monoclinic zirconium oxide, Rh substitutional on Zr (Rh_Zr), charge -3, atom: Rh with 4 O at 1.99 to 2.09 Å and 1 Zr at 2.72 Å, part of the defect by PBEsol ΔSCF on r²SCAN geometries (remark: such values missed their lab check, which had only other elements) => Rh 3d core-level binding energy shift relative to substitutional Rh on the Zr site in charge state -1 -2.69 eV
beta-Si3N4 in P63/m, interstitial Rh, charge -3, atom: Rh with 4 Si at 2.32 to 2.46 Å and 7 N at 2.60 to 2.94 Å, part of the defect by HSE06 ΔSCF on r²SCAN geometries (remark: such values missed their lab check, which had only other elements; metastable, as the same atoms form a lower defect) => Rh 3d core-level binding energy shift relative to interstitial Rh in charge state -1 0.66 eV